{"compound": "Pb2Sn4ZnHgSe8", "space_group": "C2/m", "method": "DFT (r2SCAN)", "formation energy [eV per atom]": -0.41}
{"compound": "PdTeSe", "space_group": "No. 11", "method": "PET-OMat-S (machine-learned potential)", "formation energy [eV per atom]": -0.32}
{"compound": "ordered In0.2Ga0.8P0.2As0.8", "space_group": "No. 44", "method": "MACE-MPA-0 (machine-learned potential)", "formation energy [eV per atom]": -0.33}
{"compound": "Ra2MgF6", "space_group": "No. 139", "method": "DFT-PBEsol", "formation energy [eV per atom]": -3.70}
{"compound": "InGaSe3", "space_group": "Cmc21", "method": "r2SCAN+rVV10", "formation energy [eV per atom]": -0.69}
{"compound": "Ba4Sr2Ca3", "space_group": "No. 12", "method": "DFT-PBEsol", "formation energy [eV per atom]": 0.02}
{"compound": "ZnSiO3", "space_group": "No. 72", "measured": "ZnSiO3 (phase not stated): formation enthalpy -1232 kJ/mol (298 K)", "method": "MACE-MPA-0 (machine-learned potential)", "formation energy [eV per atom]": -2.40}
{"compound": "Sr4AsP3F4", "space_group": "No. 8", "method": "PET-MAD-S 1.6 (machine-learned potential)", "formation energy [eV per atom]": -2.60}
{"compound": "Hf2Pt2InSb", "space_group": "No. 122", "method": "N12", "formation energy [eV per atom]": -0.81}
{"compound": "Sc3HfO", "space_group": "No. 8", "method": "DFT-PBEsol", "formation energy [eV per atom]": -1.21}
{"compound": "Ra2SrPtO6", "space_group": "No. 225", "method": "DFT (r2SCAN)", "formation energy [eV per atom]": -2.04}
{"compound": "NbW", "space_group": "P4/nmm", "method": "MACE-MPA-0 (machine-learned potential)", "formation energy [eV per atom]": -0.06}